| Formula | Symmetry | Functional | Remark | Result |
|---|---|---|---|---|
| TiNb5 | Cmmm | PET-MAD-S 1.6 (machine-learned potential) | without LO-TO splitting | highest-frequency Γ mode without LO–TO splitting 218 cm⁻¹ |
| Mg4CeNdSi4 | I4/mmm | SevenNet-0 (machine-learned potential) | - | Hill shear modulus 31.63 GPa; Young's modulus (Voigt–Reuss–Hill average) 83.73 GPa; maximum phonon frequency at Γ (simulation cell) 421.4 cm⁻¹; mixing enthalpy with respect to P4/mmm Mg$_2$CeSi$_2$ and P4/mmm Mg$_2$NdSi$_2$ -0.055 meV atom⁻¹; Poisson's ratio (Voigt–Reuss–Hill average) 0.324; polycrystalline P-wave velocity 5.562 km/s |
| Sr$_3$CaPd$_4$P$_4$ | Pmm2 | PBEsol | - | D(E) averaged from about 0.4 eV below to about 0.4 eV above E$_F$ 0.455 states/eV per atom; Hill shear modulus 35.43 GPa; Young's modulus (Voigt–Reuss–Hill average) 93.19 GPa; maximum phonon frequency at Γ (simulation cell) 340.0 cm⁻¹; Poisson's ratio (Voigt–Reuss–Hill average) 0.315; polycrystalline P-wave velocity 4.825 km/s |
| ordered V$_3$W$_{0.5}$Mo$_{0.5}$ | P4/mmm | r2SCAN | - | unit-cell parameter a 4.280 Å; cell parameter along the c axis 6.042 Å |